Simulation summary

Calculations on the gas-phase dissociative electron attachment e⁻ + PMe2(SMe) → PMe2 + SMe⁻ with B2GP-PLYP-D3(BJ)//ωB97X-D3(BJ) (remark: not checked against measurements) yield a thermochemical threshold energy at 0 K of 1.07 eV. Calculations on the gas-phase electron-impact dissociative ionization BF(NH3) + e⁻ → F⁺ + B(NH3) + 2e⁻ with B2GP-PLYP-D3(BJ)//ωB97X-D3(BJ) (remark: not checked against measurements) yield a thermochemical threshold energy at 0 K of 24.61 eV. With CCSD(T)//ωB97X-D3(BJ), we obtain for dissociative ionization of gas-phase InCl2(OH) by electron impact to give InCl(OH)⁺ + Cl + 2e⁻ (remark: not checked against measurements) a thermochemical threshold energy at 0 K of 11.65 eV. Calculations on the gas-phase ion-pair process e⁻ + SiF3(NCO) → SiF3⁺ + NCO⁻ + e⁻ with CCSD(T)//ωB97X-D3(BJ) (remark: not checked against measurements) yield a thermochemical threshold energy at 0 K of 11.03 eV. Calculations on the gas-phase ion-pair formation e⁻ + SiCl2(SMe2) → SiCl(SMe2)⁺ + Cl⁻ + e⁻ with PBE0-D3(BJ)//ωB97X-D3(BJ) (remark: not checked against measurements) yield a thermochemical threshold energy at 0 K of 6.98 eV. With B2GP-PLYP-D3(BJ)//ωB97X-D3(BJ), we obtain for dissociative electron attachment to gas-phase SO2Br2 yielding SO2Br⁻ + Br (remark: not checked against measurements) a thermochemical threshold energy at 0 K of -2.38 eV. Calculations on the gas-phase dissociative electron attachment e⁻ + AlMe(iBu) → AlMe + iBu⁻ with r²SCAN-D4//ωB97X-D3(BJ) (remark: not checked against measurements) yield a thermochemical threshold energy at 0 K of 1.90 eV. Calculations on the gas-phase dissociative electron attachment e⁻ + Ge(tBu)Cl3 → Ge(tBu)Cl2 + Cl⁻ with B2GP-PLYP-D3(BJ)//ωB97X-D3(BJ) (remark: not checked against measurements) yield a thermochemical threshold energy at 0 K of 0.48 eV. Calculations on the gas-phase dissociative electron attachment e⁻ + InMe(CF3) → InMe⁻ + CF3 with PBE0-D3(BJ)//ωB97X-D3(BJ) (remark: not checked against measurements) yield a thermochemical threshold energy at 0 K of 0.92 eV. Calculations on the gas-phase electron-impact dissociative ionization SiCl2Br + e⁻ → Cl⁺ + SiClBr + 2e⁻ with ωB97M-V//ωB97X-D3(BJ) (remark: not checked against measurements) yield a thermochemical threshold energy at 0 K of 15.72 eV. With B2GP-PLYP-D3(BJ)//ωB97X-D3(BJ), we obtain for the gas-phase dissociative ionization e⁻ + SbH2Me → SbHMe⁺ + H + 2 e⁻ (remark: not checked against measurements) a thermochemical threshold energy at 0 K of 10.70 eV. Calculations on the gas-phase ion-pair formation e⁻ + SiMe2(OEt)2 → SiMe(OEt)2⁺ + CH3⁻ + e⁻ with PBE0-D3(BJ)//ωB97X-D3(BJ) (remark: not checked against measurements) yield a thermochemical threshold energy at 0 K of 9.79 eV. Calculations on H⁻ production by DEA to gas-phase SiH2Cl2 with SiHCl2 as the neutral fragment with PBE0-D3(BJ)//ωB97X-D3(BJ) (remark: not checked against measurements) yield a thermochemical threshold energy at 0 K of 3.09 eV. Calculations on the gas-phase electron-impact dissociative ionization MgBr(NH2) + e⁻ → Br⁺ + Mg(NH2) + 2e⁻ with CCSD(T)//ωB97X-D3(BJ) (remark: not checked against measurements) yield a thermochemical threshold energy at 0 K of 15.91 eV. With r²SCAN-D4//ωB97X-D3(BJ), we obtain for the gas-phase ion-pair formation e⁻ + Ga(NEt2) → Ga⁻ + NEt2⁺ (rearranged) + e⁻ (remark: not checked against measurements; an atom's spin-orbit lowering may be too small) a thermochemical threshold energy at 0 K of 7.81 eV. With ωB97M-V//ωB97X-D3(BJ), we obtain for the gas-phase ion-pair formation e⁻ + InMeEt → InMe⁺ + C2H5⁻ + e⁻ (remark: not checked against measurements) a thermochemical threshold energy at 0 K of 8.54 eV. Calculations on dissociative electron attachment to gas-phase PF2Br yielding PFBr⁻ + F with PBE0-D3(BJ)//ωB97X-D3(BJ) (remark: not checked against measurements) yield a thermochemical threshold energy at 0 K of 3.85 eV. Calculations on the gas-phase dissociative ionization e⁻ + GaCpMe → GaCp + CH3⁺ + 2 e⁻ with CCSD(T)//ωB97X-D3(BJ) (remark: not checked against measurements) yield a thermochemical threshold energy at 0 K of 10.05 eV. With CCSD(T)//ωB97X-D3(BJ), we obtain for the gas-phase dissociative electron attachment e⁻ + SeO2F2 → SeO2F + F⁻ (remark: not checked against measurements) a thermochemical threshold energy at 0 K of 0.17 eV. With B2GP-PLYP-D3(BJ)//ωB97X-D3(BJ), we obtain for the gas-phase dissociative electron attachment e⁻ + InMe(PH3) → In(PH3) + CH3⁻ (remark: not checked against measurements) a thermochemical threshold energy at 0 K of 2.26 eV. With r²SCAN-D4//ωB97X-D3(BJ), we obtain for dissociative electron attachment to gas-phase NF2Br yielding NF2⁻ + Br (remark: not checked against measurements) a thermochemical threshold energy at 0 K of 0.21 eV. With ωB97M-V//ωB97X-D3(BJ), we obtain for dissociative electron attachment to gas-phase TaF2Cl3 yielding TaF2Cl2⁻ + Cl (remark: not checked against measurements) a thermochemical threshold energy at 0 K of 1.91 eV. With CCSD(T)//ωB97X-D3(BJ), we obtain for the reaction C2H3Cl(g) + e⁻ → CHClCH⁺(g, rearranged) + H⁻(g) + e⁻ (parent molecule: chloroethylene) (remark: not checked against measurements) a thermochemical threshold energy at 0 K of 12.08 eV. Calculations on the gas-phase dissociative ionization e⁻ + MoEtCl3 → MoCl3⁺ + C2H5 + 2 e⁻ with PBE0-D3(BJ)//ωB97X-D3(BJ) (remark: not checked against measurements) yield a thermochemical threshold energy at 0 K of 11.14 eV.